B3LYP-D4/C-PCM with no outer waters predicts that the [Ge(H3SiO4)(OH)3] species in an aqueous medium (tetrahedral, singlet, ligand bound by 1 O, protonated at O ×3; ligand, in any protonation state: silicate) has a Ge–O(ligand) distance of 1.760 angstrom, a minimum Ge–OH bond distance of 1.767 angstrom and a longest Ge–OH bond length of 1.774 angstrom.